Computed values

According to r²SCAN, HfZr5Zn6 (space group Cmmm) has a mean atomic volume of 18 Å³ per atom. At the r2SCAN+rVV10 level, KGdNb6Cl18 (space group R3) shows an E_VBM − E_VBM(opposite spin) of 0.00 eV and a conduction band edge splitting ΔE_c between spin channels of 0.00 eV. At the r2SCAN+rVV10 level, Nb3TeBr4Cl3 (space group P3m1) shows a chlorine electric field gradient (V_zz) of -4.96 ×10²¹ V/m², an asymmetry parameter η of the Cl EFG tensor of 0.21, a magnitude of e²qQ/h at the Cl site of 9.80 MHz and a highest Cl NQR frequency of 4.93 MHz. At the HSE06 level, Sr4AgAuN2 (space group Amm2) shows a calculated band gap of 0.0 eV. At the r²SCAN level, ordered Zr0.75Ti0.25Zn (space group P4/mmm) shows a maximum local spin magnetic moment μ_spin within a sphere of 0.36 Bohr magnetons. According to r²SCAN, BaMg6Cd2 (space group P4/mmm) has a mean atomic volume of 26 Å³ per atom. At the r²SCAN level, YMg14Al (space group Amm2) shows a second-order elastic constant C44 of 7.8 GPa, a second-order elastic constant C55 of 20.0 GPa and a second-order elastic constant C66 of 18.3 GPa. At the r²SCAN level, CuMgP2O7 (space group C2) shows a distance between the nearest phosphorus and oxygen atoms of 1.49 Å, a distance between the nearest magnesium and oxygen atoms of 1.96 Å and a distance between the nearest copper and oxygen atoms of 2.00 Å.